{"formula": "AgCaSr", "sg": "C2/m", "case": "(001) surface, 14.5 Å film", "xc": "r2SCAN+D3(BJ)", "density of states within about 0.2 eV of the Fermi level [states/eV per atom]": 0.807}
{"formula": "YNi2Ga", "sg": "P63/mmc", "case": "(10-10) surface, 10.6 Å film", "xc": "DFT (LDA)", "remark": "doubtful", "density of states within about 0.2 eV of the Fermi level [states/eV per atom]": 0.743}
{"formula": "HfTa2Nb2", "case": "(0001) film, about 10 Å thick (on the ordered crystal's own axes), with Ti for the outermost Ta", "xc": "rev-vdW-DF2", "density of states within about 0.2 eV of the Fermi level [states/eV per atom]": 1.727, "spin polarisation near the Fermi level [%]": 3.49, "largest spin moment on one atom [μB]": 0.458}
{"formula": "Sr4ZnIn3", "sg": "P4/mmm", "case": "(110) surface, 11.1 Å film", "xc": "DFT (PBEsol)", "remark": "doubtful", "density of states within about 0.2 eV of the Fermi level [states/eV per atom]": 0.609}
{"formula": "Co3IrRu", "case": "film, in (010) orientation,, about 7 Å thick (on the ordered crystal's own axes)", "xc": "DFT (PBEsol)", "density of states within about 0.2 eV of the Fermi level [states/eV per atom]": 1.562, "spin polarisation near the Fermi level [%]": -18.89, "largest spin moment on one atom [μB]": 1.454}
{"formula": "Mg2Sc2Pd", "sg": "I4/mmm", "xc": "DFT (r2SCAN)", "density of states within about 0.2 eV of the Fermi level [states/eV per atom]": 0.539}
{"formula": "In2AuPd", "case": "film, in (110) orientation,, about 12 Å thick, with Cu for the outermost In", "xc": "HISS", "remark": "doubtful", "density of states within about 0.2 eV of the Fermi level [states/eV per atom]": 0.240}
{"formula": "RuIr4", "sg": "I4/m", "case": "(100) surface, 15.1 Å film", "xc": "LDA (VWN)", "density of states within about 0.2 eV of the Fermi level [states/eV per atom]": 1.120}
{"formula": "Zn4Pt2Ba", "case": "film, in (100) orientation,, about 8 Å thick (on the ordered crystal's own axes)", "xc": "GAM", "density of states within about 0.2 eV of the Fermi level [states/eV per atom]": 0.391}
{"formula": "SnIn5Au3", "case": "film, in (010) orientation,, about 14 Å thick ({110} on the underlying cubic axes)", "xc": "BEEF-vdW", "density of states within about 0.2 eV of the Fermi level [states/eV per atom]": 0.396}
{"formula": "Mo3TaS4Se4", "sg": "Pm", "case": "2D sheet, 2 layers", "xc": "DFT (LDA)", "density of states within about 0.2 eV of the Fermi level [states/eV per atom]": 0.328}
{"formula": "Mn3Ge", "sg": "P63/mmc", "case": "(10-11) surface, 9.0 Å film", "xc": "HISS", "density of states within about 0.2 eV of the Fermi level [states/eV per atom]": 0.247, "spin polarisation near the Fermi level [%]": 3.30, "largest spin moment on one atom [μB]": 3.869}
{"formula": "diyttrium carbide (Y2C)", "sg": "P-3m1", "xc": "DFT (PBEsol)", "density of states within about 0.2 eV of the Fermi level [states/eV per atom]": 0.983, "mean Fermi velocity [10⁵ m/s]": 2.393}
{"formula": "Pd7V", "sg": "I4/mmm", "case": "(100) surface, 3.9 Å film", "xc": "HSEsol", "density of states within about 0.2 eV of the Fermi level [states/eV per atom]": 0.458}
{"formula": "Al5CuRh6", "sg": "Cmmm", "case": "(010) surface, 12.6 Å film", "xc": "r2SCAN+D3(BJ)-ATM", "density of states within about 0.2 eV of the Fermi level [states/eV per atom]": 0.411}
{"formula": "VTaSi", "sg": "Pnma", "case": "(001) surface, 7.8 Å film", "xc": "HSE12s", "density of states within about 0.2 eV of the Fermi level [states/eV per atom]": 0.496}
{"formula": "Au2CaBa", "sg": "Fm-3m", "case": "(110) surface, 10.7 Å film", "xc": "MS0", "remark": "doubtful", "density of states within about 0.2 eV of the Fermi level [states/eV per atom]": 0.647}
{"formula": "Y5Ru4Ni", "sg": "P4/mmm", "case": "(101) surface, 13.2 Å film", "xc": "DFT (LDA)", "density of states within about 0.2 eV of the Fermi level [states/eV per atom]": 0.713}
{"formula": "SrAu2Ga", "sg": "P63/mmc", "case": "(10-10) surface, 11.7 Å film", "xc": "hybrid DFT (HSE06)", "density of states within about 0.2 eV of the Fermi level [states/eV per atom]": 0.451}
{"formula": "Cu3NiPt2", "sg": "C2/m", "case": "(100) surface, 11.7 Å film", "xc": "r2SCAN+rVV10", "remark": "doubtful: the average over energy may be far from the value at the Fermi level itself, and can even change the other way", "density of states within about 0.2 eV of the Fermi level [states/eV per atom]": 0.633}
{"formula": "Ni3Si4", "sg": "C2/m", "case": "(001) surface, 9.0 Å film", "xc": "DFT (PBEsol)", "density of states within about 0.2 eV of the Fermi level [states/eV per atom]": 0.287}
{"formula": "Hf2Nb2CN2", "sg": "Imm2", "case": "(100) surface, 6.6 Å film", "xc": "hybrid DFT (HSE06)", "density of states within about 0.2 eV of the Fermi level [states/eV per atom]": 0.404}
{"formula": "Nb3Ti7", "sg": "C2/m", "case": "(110) surface, 13.0 Å film", "xc": "HSEsol", "density of states within about 0.2 eV of the Fermi level [states/eV per atom]": 0.953}
{"formula": "TaSnSe4", "sg": "C2/m", "xc": "vdW-DF-C09", "density of states within about 0.2 eV of the Fermi level [states/eV per atom]": 0.397}